Calculated properties

CH3C(CH2)CH2 adsorbed on Al-terminated theta-CuAl2(001)
functional: RPBE//rev-vdW-DF2
remark: the same calculation in rev-vdW-DF2 missed its lab check
formation energy (reference species: CH4(g), H2(g)): 3.79 eV

CH2CH2CHC adsorbed on Ru(0001)
functional: optB88-vdW//rev-vdW-DF2
remark: the same calculation in rev-vdW-DF2 missed its lab check
formation energy (reference species: CH4(g), H2(g)): 2.85 eV

CH3NHCCH2* on Ni(111)
functional: rev-vdW-DF2
remark: this method missed its lab check
formation energy referenced to gas-phase CH4, NH3 and H2: 2.60 eV

O_i in a-In-Ga-O (In:Ga = 1:5), at a site where it rests at charge 0 as a peroxide ion, with O bonded to Ga at 1.88 Å, In at 2.13 Å, and O bonded to Ga at 1.86 Å, Fermi level at the conduction band minimum, against ½O2
functional: DD-PBE0
remark: a learned potential made the glass; not checked against measurements, and a related check on crystals missed; one site in one model
E_form, charge state 0: 0.98 eV

Co(NO)/CoSi2(110) with mixed Co/Si termination
functional: RPBE//rev-vdW-DF2
remark: the same calculation in rev-vdW-DF2 missed its lab check
formation energy referenced to solid Co and gas-phase NH3, H2O and H2: 1.91 eV

CH3NHCCH2 adsorbed on Rh(111)
functional: rev-vdW-DF2
remark: this method missed its lab check
formation energy referenced to gas-phase CH4, NH3 and H2: 2.12 eV

PO/RhAl(110) with mixed Al/Rh termination
functional: optB88-vdW//rev-vdW-DF2
remark: the same calculation in rev-vdW-DF2 missed its lab check
formation energy referenced to gas-phase H2O, PH3 and H2: -1.50 eV

atomic O surface species on the Si-terminated (10-12) face of NbSi2
functional: rev-vdW-DF2
remark: this method missed its lab check; the surface itself rearranges
formation energy (reference species: H2O(g), H2(g)): -1.45 eV

SiCl adsorbed on Si-terminated Mo3Si(110)
functional: RPBE//rev-vdW-DF2
remark: the same calculation in rev-vdW-DF2 missed its lab check
formation energy referenced to gas-phase SiH4, HCl and H2: -1.09 eV

CH3C(CH2)NC(CH3)NC(CH2)CH3 adsorbed on Ni-terminated δ-Ni2Si(100) (axes b < a < c)
functional: rev-vdW-DF2
remark: this method missed its lab check
formation energy referenced to gas-phase CH4, NH3 and H2: 6.26 eV

nitrogen substituting for oxygen in amorphous indium gallium zinc oxide (In:Ga:Zn = 3:1:2), O site, originally CN = 3 with r(O–In) = 2.08, 2.09, 2.12 Å, E_C − E_F = 0, w.r.t. ½N2 and ½O2
functional: DD-PBE0
remark: a learned potential made the glass; not checked against measurements, and a related check on crystals missed; one site in one model
E_form, charge state +1: 5.81 eV
E_form, charge state -1: 3.99 eV

amorphous InGaZnO4 with an O vacancy, O coordination 3 In + 1 Zn, mean of 5 sites, Fermi level at E_C, versus ½O2
functional: HSE06
remark: a learned potential made the glass; not checked against measurements; some of its traps are shallow in r2SCAN, and may ionise in a larger cell
E_form, charge state 0: 3.32 eV

(O2)_i in amorphous In–Ga–Zn–O (In:Ga:Zn = 3:1:1), void-edge site that at charge 0 holds end-on triplet O2, distal O not bonded to a metal, proximal O 2.61 Å from In, E_F at the conduction band bottom, measured against gas-phase O2
functional: r2SCAN
remark: a learned potential made the glass; not checked against measurements, and a related check on crystals missed; without dispersion; one site in one model; in a larger cell the conduction band may take its electrons
E_form, charge state -1: 0.66 eV

substitutional nitrogen impurity (N_O) in amorphous In2O3, O site, originally CN = 3 with r(O–In) = 2.09, 2.10, 2.17 Å, E_C − E_F = 0, w.r.t. ½N2 and ½O2
functional: DD-PBE0
remark: a learned potential made the glass; not checked against measurements, and a related check on crystals missed; a single hole may be bound too weakly; one site in one model
E_form, charge state 0: 4.43 eV

TiCpCl2 adsorbed on Si-terminated C54-TiSi2(111)
functional: rev-vdW-DF2
remark: this method missed its lab check
formation energy referenced to solid Ti and gas-phase CH4, HCl and H2: 1.27 eV

amorphous indium gallium zinc oxide (In:Ga:Zn = 3:2:1 in atomic ratio) with interstitial oxygen, at a site where it rests at charge 0 as a peroxide ion, with O bonded to Ga at 1.89 Å, Ga at 2.06 Å, and O bonded to Ga at 2.08 Å, In at 2.15 Å, In at 2.34 Å, Fermi level at the conduction band minimum, against ½O2
functional: r2SCAN
remark: a learned potential made the glass; not checked against measurements, and a related check on crystals missed; a single hole may be bound too weakly; one site in one model
E_form, charge state -1: 0.26 eV

CH* on Mo(321)
functional: RPBE//rev-vdW-DF2
remark: the same calculation in rev-vdW-DF2 missed its lab check
formation energy (reference species: CH4(g), H2(g)): 0.86 eV

oxygen vacancy near the a-SiO2/a-InGaZnO4 interface (model 2), 4.4 Å deep in a-InGaZnO4 from interface 2, bonded to 1 Ga, 1 In and 1 Zn, for E_F at the valence band edge of a-InGaZnO4 and O2 molecules as the reservoir
functional: HISS
remark: one site in one model; the defect moves or rebonds away from this site; not converged with the cell's size; a lower structure may be missing; not checked against measurements
E_form(q = +2): -4.10 eV

OH* on Co(0001)
functional: optB88-vdW//rev-vdW-DF2
remark: the same calculation in rev-vdW-DF2 missed its lab check
formation energy (reference species: H2O(g), H2(g)): -0.62 eV

substitutional fluorine impurity (F_O) in amorphous Ga2O3, site average, E_F at the conduction-band edge, referenced to ½F2 and ½O2
functional: HSE06
remark: a learned potential made the glass; not checked against measurements
E_form, charge state +1: 0.44 eV
E_form, charge state -1: 0.38 eV

interstitial H atom in the vicinity of the a-Al2O3/a-InGaZnO4 interface, site in a-InGaZnO4 at 6.5 Å from interface no. 2, bound to 1 O in the +1 state and to 2 Zn in the -1 state, Fermi energy at the a-InGaZnO4 valence band edge, vs. H2 molecules
functional: HISS
remark: one site in one model; not checked against measurements
E_form(q = +1): -3.83 eV
E_form(q = -1): 4.64 eV

AlNi (Pm-3m), neutral V_Ni center, element-rich limits at μ_i = μ_i(pure element) or where a vacancy formation energy reaches zero, other compounds neglected
functional: r2SCAN
remark: not checked against measurements
Ni-rich formation energy: 1.06 eV
Al-rich formation energy: 0.00 eV

CH3NC(CH3)O* on Ir(111)
functional: RPBE//rev-vdW-DF2
remark: the same calculation in rev-vdW-DF2 missed its lab check
formation energy ΔE_f with respect to gaseous CH4, NH3, H2O and H2: 3.62 eV

O-site F in amorphous Ga-Zn mixed oxide ([Ga]:[Zn] = 1:1), n-type limit (E_F at the CBM), chemical potentials set by ½F2 and ½O2, original first shell of the O site: Ga at 1.79 Å, Zn at 1.90 and 1.95 Å
functional: HSE06
remark: a learned potential made the glass; not checked against measurements; one site in one model
E_form, charge state +1: -0.27 eV

F_i in a-In-Zn-O (In:Zn = 2:1), fluoride site at q = -1, bond lengths F–Zn 2.04 Å, F–In 2.21 and 2.54 Å, Fermi level at the CBM, relative to ½F2
functional: DD-PBE0
remark: a learned potential made the glass; not checked against measurements; one site in one model
E_form, charge state -1: -2.67 eV

oxygen vacancy near the a-Al2O3/a-InGaZn4O7 interface, 3.8 Å deep in a-InGaZn4O7 from interface 2, bonded to 1 Ga, 1 In and 1 Zn, for E_F at the valence band edge of a-InGaZn4O7 and O2 molecules as the reservoir
functional: HISS
remark: one site in one model; not checked against measurements
E_form(q = +1): 2.29 eV
E_form(q = 0): 4.10 eV

SiCl(CH3)2* on Cu(111)
functional: RPBE//rev-vdW-DF2
remark: the same calculation in rev-vdW-DF2 missed its lab check
formation energy ΔE_f with respect to gaseous CH4, SiH4, HCl and H2: 0.18 eV

CHNH adsorbed on Ni/Si-terminated NiSi(111)
functional: rev-vdW-DF2
remark: this method missed its lab check
formation energy referenced to gas-phase CH4, NH3 and H2: 0.68 eV

O vacancy near the interface of SiO2 on Si3N4, a-SiO2 side, 1.5 Å from interface 1, site with 2 Si nearest neighbors, Fermi level at the valence band maximum of a-Si3N4, O2 molecule reference
functional: HSE06
remark: one site in one model; not converged with the cell's size; not checked against measurements
E_form(q = +2): 4.82 eV

O-site N in amorphous In-Ga mixed oxide ([In]:[Ga] = 1:2), n-type limit (E_F at the CBM), chemical potentials set by ½N2 and ½O2, original first shell of the O site: Ga at 1.82 Å, In at 2.10 and 2.21 Å
functional: HSE06
remark: a learned potential made the glass; not checked against measurements, and a related check on crystals missed; a single hole may be bound too weakly; one site in one model
E_form, charge state 0: 4.55 eV

amorphous indium gallium zinc oxide (In:Ga:Zn = 1:3:6 in atomic ratio) with interstitial fluorine, mean across sites, E_F at CBM, reservoir ½F2
functional: HSE06 (relaxed in HSE06)
remark: a learned potential made the glass; not checked against measurements
E_form, charge state -1: -3.46 eV

an interstitial H2 molecule in amorphous In-Ga-Zn oxide (In:Ga:Zn = 1:1:4), mean over sites beside voids, Fermi level at the conduction band minimum, against H2 gas
functional: HSE06
remark: a learned potential made the glass; not checked against measurements
ΔE_f of undissociated H2 in the 0 charge state: 0.23 eV